Computed values

EAM (force field) predicts that the Fe-Ni-Pd-Au compound FeNiPd3Au [Pmma, no. 51] (SL with (m, n) = (2, 2)) has a bulk modulus K of 175 GPa. PET-OMAD-S (machine-learned potential) predicts that Mg2Ag2AsP [P4mm] (1 + 1 superlattice) has a bulk modulus K of 76 GPa. PET-OMat-S (machine-learned potential) gives the W-Ir-Co compound W2IrCo [P4/mmm, no. 123] a bulk modulus K of 291 GPa. DFT (PBEsol) predicts that hafnium silver mercury nitride (Hf4AgHgN2) [P-6m2, no. 187] (SL with (m, n) = (1, 1)) has a bulk modulus K of 162 GPa. PET-OMAD-S (machine-learned potential) predicts that cadmium tantalum nitride (Cd2TaN3) [Cmc2_1, no. 36] has a bulk modulus K of 129 GPa. SevenNet-0 (machine-learned potential) gives the Hf-Zr-Ru-Ir compound Hf3Zr3Ru4Ir2 [Pmma, no. 51] (SL with (m, n) = (2, 2)) a bulk modulus K of 189 GPa. PET-OMat-S (machine-learned potential) predicts that titanium vanadium nitride (TiVN2) [P-3m1, no. 164] (SL with (m, n) = (3, 3)) has a bulk modulus K of 275 GPa. PET-MAD-S 1.6 (machine-learned potential) gives titanium aluminum boride (TiAlB4) [P6/mmm, no. 191] (SL with (m, n) = (1, 1)) a bulk modulus K of 197 GPa. MACE-MPA-0 (machine-learned potential) gives the Cr-Fe-Ir-Pt compound CrFeIrPt [Pmm2, no. 25] (SL with (m, n) = (1, 1)) (remark: not the ground state) a bulk modulus K of 205 GPa. DFT (PBEsol) gives MgAlY6C2 [P4/mmm] (1 + 1 superlattice) a bulk modulus K of 76 GPa. DFT (PBEsol) gives the Nb-W-Al compound NbW2Al [P4/mmm, no. 123] a bulk modulus K of 226 GPa. r2SCAN meta-GGA predicts that the Mo-Pd-Pt compound MoPdPt [Cmme, no. 67] (SL with (m, n) = (2, 2)) has a bulk modulus K of 243 GPa.